Formula; Functional; Result
gas-phase reaction Hf(NHtBu)(NMe2)3 → Hf(NH2)(NMe2)3 + Me2C=CH2; PBE0-D3(BJ); "imaginary frequency of the transition state (absolute value) 718 cm^-1; TS C-H bond distance (cleaving bond) 1.760 Å; TS N-C bond distance (cleaving bond) 1.577 Å; r‡(N···H), forming 1.116 Å"
gas-phase reaction Pb(NEtMe)2 → PbH(NEtMe) + MeN=CHMe; PBE0-D3(BJ); "imaginary frequency of the transition state (absolute value) 725 cm^-1; TS C-H bond distance (cleaving bond) 1.723 Å; TS Pb-N bond distance (cleaving bond) 2.457 Å; r‡(Pb···H), forming 1.986 Å"
gas-phase reaction AlH3 + H2S → AlH2(SH) + H2; PBE0-D3(BJ); "imaginary frequency of the transition state (absolute value) 955 cm^-1; TS S-H bond distance (cleaving bond) 1.572 Å; TS Al-H bond distance (cleaving bond) 1.697 Å; d(H-H) of the forming bond in the transition state 1.194 Å; r‡(Al···S), forming 2.431 Å"
the gas-phase reaction Ga(NEt2)3 + H2S → Ga(NEt2)2(SH) + HNEt2; PBE0-D3(BJ); "imaginary frequency of the transition state (absolute value) 182 cm^-1; TS S-H bond distance (cleaving bond) 1.436 Å; TS Ga-N bond distance (cleaving bond) 1.899 Å; r‡(N···H), forming 1.697 Å; r‡(Ga···S), forming 2.831 Å"